Simulation summary

Compound; Space group; System; Method; Remark; Result
tetragonal titanium trialuminide; I4/mmm, #139; interstitial F (F(i)), Strukturbericht D0_22; PBEsol + defect scattering theory; not checked against measurements; residual resistivity in the dilute limit (averaged over directions) 18.0 μΩ cm per at.%
C; Fd-3m; V migration by the interstitial mechanism, path: the lowest for long-range travel, charge 0; HSE06; -; migration barrier 1.91 eV
diamond cubic Si; Fd-3m; interstitial Cd, charge +1, spin 1/2, about Td symmetry, nucleus: Si with 4 Si at 2.35 Å, 9.73 Å from the atom with the most spin, mean of 12 alike; DD-PBE0 on HSE06 geometries; "this charge is never the stable one; probably depends on the cell's size"; net spin on the atom (in its Voronoi cell) 0.005 electrons
tetragonal (P42/nmc) ZrO2 with Y on 12.5% of the cation sites and compensating vacancies on 3.12% of the O sites, with the dopants clustered on neighbouring sites; -; stress-free, Zr28Y4O62 cell; r²SCAN+rVV10; -; "mean Born effective charge of Y 3.99 e; mean Born effective charge of Zr 5.39 e; mean Born effective charge of O -2.69 e"
rhombohedral InGaZnO4 (R3m) with Zr substituting for 11.1% of the Zn (1.4×10²¹ dopants per cm³); -; Ga and Zn occupying separate layers, ordered neutral dopants, lattice vectors from the r2SCAN-relaxed undoped crystal; r2SCAN; not checked against measurements; "mean linear lattice strain if the cell were freed 0.728 %; lattice strain along c if the cell were freed 1.132 %; lattice strain perpendicular to c if the cell were freed 0.525 %; linear lattice strain per dopant density 5.34 Å³; theoretical change in the band gap from the dopants' lattice strain alone -0.094 eV"
wurtzite zinc oxide; -; vacancy-vacancy pair (V(Zn)–V(O)), most stable configuration of each charge state; HSE06; not checked against measurements; "change in formation energy at a hydrostatic volume change of -1.5% (charge 0) 107 meV; change in formation energy at a hydrostatic volume change of +1.5% (charge 0) -127 meV; change in formation energy at -2% biaxial strain in the (001) plane (charge 0) 126 meV; change in formation energy at +2% biaxial strain in the (001) plane (charge 0) -258 meV; change in formation energy at -1% strain under uniaxial stress along [100] in the most favourable orientation (charge 0) 23 meV; change in formation energy at +1% strain under uniaxial stress along [100] in the most favourable orientation (charge 0) -33 meV"
SiGe (F-43m) with Bi on 0.926% of the Si sites (2.2×10²⁰ cm⁻³); -; ordered alloy, periodic array of neutral dopants, at the undoped r2SCAN lattice, no spin-orbit coupling; r2SCAN; the same calculation in HSE06 missed its lab check; "theoretical change in the band gap (undoped host with as many electrons in jellium) -0.002 eV; optical effective mass (undoped host with as many electrons in jellium) 0.315 m_e; unscreened plasma energy (undoped host with as many electrons in jellium) 0.974 eV"
a-InGaZnO (In:Ga:Zn = 2:1:1); -; O atom (bonded to 2 In and 2 Ga at 1.91 to 2.40 Å), undefected host, quenched structure no. 4; LAK on r²SCAN geometries; "such values missed their lab check; a learned potential made the glass"; quadrupole coupling C_Q of ¹⁷O 1.08 MHz
amorphous ternary oxide containing indium and gallium in a mole ratio of 1 to 1; -; "O atom (neighbours Ga at 1.88 Å (which has 4 O), Ga at 1.90 Å (4 O), In at 2.09 Å (5 O); 2.52 Å from the defect) at interstitial H (charge -1; as H on metal; nearest metals Ga at 1.6 Å, In at 1.9 Å, Ga at 2.7 Å, In at 2.9 Å and Ga at 3.0 Å)"; LAK ΔSCF on r²SCAN geometries; "not checked against measurements; a learned potential made the glass; usually not the lowest form at this charge; without the cell's charged background, about 0.2 eV higher per unit of positive charge"; core-level O 1s binding-energy shift (relative to its element's mean in the defect-free film) 0.22 eV
the gas-phase reaction Pd(iPr-amd)2 → Pd(iPr-amd) + iPr-amd; -; iPr-amd: N,N'-diisopropylacetamidinato; a collision-limit estimate on r²SCAN-D4//PBE0-D3(BJ); not checked against measurements; "log10 of an upper bound on the high-pressure rate constant in s⁻¹ (200 °C) -12.6; log10 of an upper bound on the high-pressure rate constant in s⁻¹ (300 °C) -6.5; log10 of an upper bound on the high-pressure rate constant in s⁻¹ (400 °C) -2.2"
amorphous HfO2 with 6.7 OH per nm²; -; C atom (bonded to H and 2 C) of intact adsorbed hexafluoroacetylacetone (enol), coverage 0.84 per nm²; PBEsol ΔSCF on r²SCAN+rVV10 geometries; "not checked against measurements; one small patch, and a learned potential made the glass; at best metastable, as a reacted form is lower; a bond of the surface opens"; core-level C 1s binding-energy shift (relative to C bonded to H and 2 C in gaseous Hhfac) -2.35 eV
P:HfO2, monoclinic P21/c, with P on 12.5% and compensating vacancies on 3.12% of the cation sites; -; cell and ions relaxed to zero stress, single Hf27P4O64 SQS cell; LDA; not checked against measurements; mean optical permittivity 4.64
antipolar Pbca phase of HfO2 with Ca substituted on 3.12% of the cation sites and 1.56% of the O sites vacant for charge compensation; -; on a (001) polar-phase template at +3% epitaxial strain, in its own energetically favored orientation, one Hf31CaO63 quasirandom configuration; r²SCAN+rVV10; not checked against measurements; energy relative to the polar Pca21 film -37.6 meV per formula unit
gas-phase dissociative ionization e⁻ + ZrCpH2 → ZrCpH + H⁺ + 2 e⁻; -; -; PBE0-D3(BJ)//ωB97X-D3(BJ); not checked against measurements; thermochemical threshold energy at 0 K 16.47 eV
gaseous HfHCp2Cl; -; -; ωB97X-D3(BJ); -; dipole moment 3.69 D
cleavage of the In–O bond by aqueous HF2⁻ in the In(OH)F(H2O)-OIn(OH)2(H2O) cluster model of In2O3; -; 1 M etchant, 3 more waters treated explicitly, bond from the metal to the incoming group forms first; ωB97M-V/C-PCM//B3LYP-D4; "this method missed its lab check; includes the metal's uptake of water; the metal may hold too few waters; forms with a further bridge, which can be much lower, were left out"; "Gibbs energy of the reactant complex relative to the separated reactants (25 °C) -105.0 kJ/mol; Gibbs energy of the first transition state relative to the separated reactants (In-F forms and In-O breaks, 25 °C) -70.6 kJ/mol; Gibbs energy of the intermediate relative to the separated reactants (with the bond whole and a new group other than water on the metal, 25 °C) -122.9 kJ/mol; Gibbs energy of the product complex relative to the separated reactants (25 °C) -61.3 kJ/mol"